Computed values

Be4Te3Se (P-4m2), holes by r2SCAN + spin-orbit coupling -> Seebeck coefficient at 900 K and a carrier concentration of 1e+18 cm⁻³ 598 uV/K, Seebeck coefficient at 900 K and a carrier concentration of 1e+19 cm⁻³ 402 uV/K, Seebeck coefficient at 900 K and a carrier concentration of 1e+20 cm⁻³ 219 uV/K, Seebeck coefficient at 900 K and a carrier concentration of 1e+21 cm⁻³ 78 uV/K
PbC12N4H10Cl2 (P-1), holes by HSE06 + spin-orbit coupling -> Seebeck coefficient at 900 K and a carrier concentration of 1e+18 cm⁻³ 746 uV/K, Seebeck coefficient at 900 K and a carrier concentration of 1e+19 cm⁻³ 547 uV/K, Seebeck coefficient at 900 K and a carrier concentration of 1e+20 cm⁻³ 348 uV/K, Seebeck coefficient at 900 K and a carrier concentration of 1e+21 cm⁻³ 140 uV/K
MgCd3S4 (P-43m), holes by r2SCAN + spin-orbit coupling -> Seebeck coefficient at 900 K and a carrier concentration of 1e+18 cm⁻³ 778 uV/K, Seebeck coefficient at 900 K and a carrier concentration of 1e+19 cm⁻³ 580 uV/K, Seebeck coefficient at 900 K and a carrier concentration of 1e+20 cm⁻³ 382 uV/K, Seebeck coefficient at 900 K and a carrier concentration of 1e+21 cm⁻³ 192 uV/K
trirutile Al2TeO6, holes by r2SCAN + spin-orbit coupling -> Seebeck coefficient at 900 K and a carrier concentration of 1e+18 cm⁻³ 680 uV/K, Seebeck coefficient at 900 K and a carrier concentration of 1e+19 cm⁻³ 482 uV/K, Seebeck coefficient at 900 K and a carrier concentration of 1e+20 cm⁻³ 287 uV/K, Seebeck coefficient at 900 K and a carrier concentration of 1e+21 cm⁻³ 118 uV/K
NbSe2Br2 (C2/m), holes by r2SCAN + spin-orbit coupling (remark: The undoped crystal's own electrons and holes change the coefficient by 10 μV/K or more up to 10¹⁹ per cm³ at 900 K, and the second set's often at heavier doping and lower temperature too. Those values, of which some even have their sign reversed, hang on the gap, and on giving electrons and holes the same relaxation time. r2SCAN usually makes a gap too narrow. HSE06 gives these bands a gap of 1.73 eV) -> Seebeck coefficient at 900 K and a carrier concentration of 1e+18 cm⁻³ -105 uV/K, Seebeck coefficient at 900 K and a carrier concentration of 1e+19 cm⁻³ 499 uV/K, Seebeck coefficient at 900 K and a carrier concentration of 1e+20 cm⁻³ 346 uV/K, Seebeck coefficient at 900 K and a carrier concentration of 1e+21 cm⁻³ 146 uV/K
SrMgNiH4 (P213), holes by r2SCAN + spin-orbit coupling -> Seebeck coefficient at 900 K and a carrier concentration of 1e+18 cm⁻³ 840 uV/K, Seebeck coefficient at 900 K and a carrier concentration of 1e+19 cm⁻³ 642 uV/K, Seebeck coefficient at 900 K and a carrier concentration of 1e+20 cm⁻³ 444 uV/K, Seebeck coefficient at 900 K and a carrier concentration of 1e+21 cm⁻³ 245 uV/K
ZnSnO2 (C2/m), holes by HSE06 + spin-orbit coupling -> Seebeck coefficient at 900 K and a carrier concentration of 1e+18 cm⁻³ 803 uV/K, Seebeck coefficient at 900 K and a carrier concentration of 1e+19 cm⁻³ 605 uV/K, Seebeck coefficient at 900 K and a carrier concentration of 1e+20 cm⁻³ 407 uV/K, Seebeck coefficient at 900 K and a carrier concentration of 1e+21 cm⁻³ 214 uV/K
palladium(II) bromide (PdBr2) (C2/c, #15), electrons by HSE06 + spin-orbit coupling -> Seebeck coefficient at 900 K and a carrier concentration of 1e+18 cm⁻³ -707 uV/K, Seebeck coefficient at 900 K and a carrier concentration of 1e+19 cm⁻³ -509 uV/K, Seebeck coefficient at 900 K and a carrier concentration of 1e+20 cm⁻³ -315 uV/K, Seebeck coefficient at 900 K and a carrier concentration of 1e+21 cm⁻³ -146 uV/K